Formula  Space group  Case  Functional  Remark  Result  expt.
HfTiNbMn3  I4/mmm  -  PET-OMat-S (machine-learned potential)  -  Voigt–Reuss–Hill shear modulus 60.29 GPa; Young's modulus E in the Hill approximation 160.9 GPa; maximum zone-centre vibrational frequency of the computational cell 253.1 cm-1; energy of mixing ΔE_mix (reference states: Ti₂NbMn₃ and Hf₂NbMn₃, both in space group P4/mmm) 13.48 meV/atom; νH 0.334; longitudinal sound speed in the polycrystalline material 5.121 km/s  -
CuAu-type NbIr  -  (101)-oriented surface, slab thickness = 6.9 Å  GGA-PBEsol  doubtful: the cells may differ in a second way, such as a distortion that only some of them made, so their differences needn't come from the stated change  average DOS within approximately ±0.2 eV of the Fermi level 1.174 states/eV per atom  -
Ag₈SbAs₂  C2/m, #12  -  GGA-PBEsol  -  heat of formation 0.1 eV per atom  -
NiIn₃  P4₂/mnm, #136  (100)-oriented surface, slab thickness = 10.1 Å  GGA-PBEsol  -  surface energy σ 0.9 J m⁻²  -
Ag₂GaAl₆  C2/m, #12  -  r²SCAN  -  cell parameter a 9.320 angstrom; unit cell dimension b 8.622 angstrom; lattice parameter c 4.079 angstrom  -
CaCu7O12  Im-3  neutral N interstitial, 40-atom cell  PBEsol+DMFT  -  largest paramagnetic-state d-shell local moment at long times 0.189 μ_B; maximum short-time (τ = 0) d-shell moment 0.989 μ_B  -
LiAs  P2₁/c, #14  (010)-oriented surface, slab thickness = 10.5 Å  GGA-PBEsol  -  calculated band-gap energy 0.0 eV  -
RuIr₃O₈  Immm, #71  neutral ruthenium on the iridium site (Ru_Ir) (site 2 of 2), 24-atom cell, μi = μi(pure element)  MACE-MPA-0 (machine-learned potential)  -  formation energy -0.7 eV  -
MgZn₃Se₂TeS  Cm, #8  -  PET-OMat-S (machine-learned potential)  -  volume per atom 25 Å³ per atom  -
Na₂PdSe₂  Cmc2₁, #36  chlorine dopant on a selenium site (Cl_Se) (site 2 of 2), 12.5% Cl substitution  DD-RSH-CAM  doubtful: a missing or small moment may come from starting with too little spin, or none  calculated maximum gap around the Fermi energy 0.809 eV; calculated highest occupied to lowest unoccupied eigenvalue gap 0.000 eV; net spin magnetic moment per cell 0.000 μ_B; highest spin magnetic moment among all atomic sites 0.000 μ_B  -
Rb₃OI  P6₃/mmc, #194  neutral oxygen vacancy defect (v_O), supercell of 30 atoms  DD-r2SCANH  -  highest spin magnetic moment among all atomic sites 0.000 μ_B  -
Cd₃HgZnS₅  R3m, #160  -  SOGGA  -  calculated direct gap Eg,dir 0.510 eV  -
BaPdP  P213  -  r2SCAN-L  -  average DOS within approximately ±0.4 eV of the Fermi level 0.441 states/eV per atom  -
Au  Im-3m  (311) surface, 3.4 Å film  r2SCAN+SOC  doubtful: it includes the strain energy of another functional's geometry  surface energy σ 1.1 J m⁻²  Au (fcc, Fm-3m): mean surface energy 1.4 J/m² (solid surface tension)
Sc₄InBiN₂  Amm2, #38  -  GGA-PBEsol  -  volume per atom 17 Å³ per atom  -
CuGaAl  P4/nmm, #129  (100)-oriented surface, slab thickness = 16.3 Å  HSE  -  calculated band-gap energy 0.0 eV  -